DFT-HSE06 predicts that the (100) YCo₂AlC surface (space group Cmcm, No. 63) (5.7 Å slab) (remark: doubtful: it includes the strain energy of another functional's geometry) has a surface energy per unit area of 2.26 J/m2.
DFT-HSE06 gives the (010) CdHgZnSe₃ surface (space group Cm, No. 8) (10.5 Å slab) a surface energy per unit area of 0.26 J/m2.
DFT-PBEsol gives the (11-20) surface of TiPdGe (space group P63mc) (4.2 Å film) a surface energy per unit area of 1.61 J/m2.
MS0 predicts that the (101̄0) CaIrSn surface (space group P6̄2m, No. 189) (18.6 Å slab) (remark: doubtful: it includes the strain energy of another functional's geometry) has a surface energy per unit area of 1.23 J/m2.
r2SCAN+rVV10 predicts that the (001) Gd2S3-type Y₂O₃ surface (12.8 Å slab) has a surface energy per unit area of 2.27 J/m2. Experiment gives Y2O3 (cubic, Ia-3) a mean surface energy of 1.66 J/m² (surface enthalpy).
PET-OMat-S (machine-learned potential) predicts that the (010) CoPt₆Ni₅ surface (space group Cmmm, No. 65) (17.1 Å slab) has a surface energy per unit area of 2.10 J/m2.
WC gives the (110) surface of WIr (space group P4/mmm) (11.7 Å film) (remark: doubtful: it includes the strain energy of another functional's geometry) a surface energy per unit area of 3.93 J/m2.
DFT-PBEsol gives the (101̄0) ordered PbSnSe₀.₅Te₁.₅ surface (space group R3̄m, No. 166) (6.4 Å slab) a surface energy per unit area of 0.40 J/m2.
SOGGA gives the (112̄0) LaAgPb surface (space group P6₃mc, No. 186) (7.3 Å slab) (remark: doubtful: it includes the strain energy of another functional's geometry) a surface energy per unit area of 1.11 J/m2.
r2SCAN+D4 gives the (11-20) surface of MgCd2STe2 (space group P3m1) (8.8 Å film) a surface energy per unit area of 0.36 J/m2.
DFT-HSE06 predicts that the (110) V₄Mo₅ surface (space group C2/m, No. 12) (7.4 Å slab) (remark: doubtful: it includes the strain energy of another functional's geometry) has a surface energy per unit area of 3.34 J/m2.
DFT-PBEsol predicts that the (001) Sn₃Sb₂As surface (space group I4/mmm, No. 139) (17.9 Å slab) has a surface energy per unit area of 0.33 J/m2.
DFT-HSE06 predicts that the (100) MgTiIrPt surface (space group I4̄m2, No. 119) (10.3 Å slab) (remark: doubtful: it includes the strain energy of another functional's geometry) has a surface energy per unit area of 2.24 J/m2.
DFT-PBEsol gives the (001) surface of Ti3Nb2C4 (space group C2/m) (19.6 Å film) a surface energy per unit area of 2.64 J/m2.
DFT (LDA) gives the (010) surface of Ag2SiSeTe2 (space group Cmc21) (11.1 Å film) (remark: doubtful: it includes the strain energy of another functional's geometry) a surface energy per unit area of 0.28 J/m2.
DFT-r2SCAN gives the (112̄0) Co₄PdNi surface (space group P6̄m2, No. 187) (5.1 Å slab) a surface energy per unit area of 2.21 J/m2.